Simulation summary

Task: estimate the r2SCAN+U result for trigonal Fe₂NbO₉Sr₃ (P3̄m1, No. 164).
Answer: reflectance (450 nm) 19 %, reflectance (550 nm) 14 %, reflectance (633 nm) 12 % and reflectance (650 nm) 12 %

Task: estimate the r2SCAN+rVV10 result for tetragonal SbSn₃Te₂ (I4mm, No. 107).
Answer: reflectance (450 nm) 74 %, reflectance (550 nm) 70 %, reflectance (633 nm) 77 % and reflectance (650 nm) 77 %

Task: estimate the DFT-r2SCAN result for tetragonal BNNiSr (P4/nmm, No. 129).
Answer: reflectance (450 nm) 36 %, reflectance (550 nm) 41 %, reflectance (633 nm) 43 % and reflectance (650 nm) 43 %

Task: estimate the DFT-r2SCAN result for tetragonal Au₆CuMg (P4/mmm, No. 123).
Answer: reflectance (450 nm) 47 %, reflectance (550 nm) 56 %, reflectance (633 nm) 85 % and reflectance (650 nm) 87 %

Task: estimate the DFT-r2SCAN result for tetragonal BaCuPdSn₂ (P4/nmm, No. 129).
Answer: reflectance (450 nm) 29 %, reflectance (550 nm) 60 %, reflectance (633 nm) 66 % and reflectance (650 nm) 66 %

Task: estimate the DFT-r2SCAN result for Zn6GaAl12 (R-3).
Answer: reflectance (450 nm) 88 %, reflectance (550 nm) 86 %, reflectance (633 nm) 82 % and reflectance (650 nm) 81 %

Task: estimate the DFT-r2SCAN result for orthorhombic CuNiScY (Amm2, No. 38).
Answer: reflectance (450 nm) 49 %, reflectance (550 nm) 53 %, reflectance (633 nm) 58 % and reflectance (650 nm) 58 %

Task: estimate the DFT-r2SCAN result for tetragonal P₄SY₅ (I4/m, No. 87).
Answer: reflectance (450 nm) 33 %, reflectance (550 nm) 32 %, reflectance (633 nm) 31 % and reflectance (650 nm) 31 %

Task: estimate the DFT-r2SCAN result for WPtCu (P4/nmm).
Answer: reflectance (450 nm) 60 %, reflectance (550 nm) 63 %, reflectance (633 nm) 65 % and reflectance (650 nm) 65 %

Task: estimate the DFT-r2SCAN result for orthorhombic Cu₅Pt₆Zr (Cmmm, No. 65).
Answer: reflectance (450 nm) 56 %, reflectance (550 nm) 55 %, reflectance (633 nm) 57 % and reflectance (650 nm) 58 %

Task: estimate the DFT-r2SCAN result for Tc2Al (I4/mmm).
Answer: reflectance (450 nm) 65 %, reflectance (550 nm) 54 %, reflectance (633 nm) 55 % and reflectance (650 nm) 55 %

Q: What does DFT-r2SCAN give for monoclinic Au₄La₃Ni₂ (C2/m, No. 12)?
A: The reflectance (450 nm) is 53 %, the reflectance (550 nm) is 52 %, the reflectance (633 nm) is 53 % and the reflectance (650 nm) is 54 %.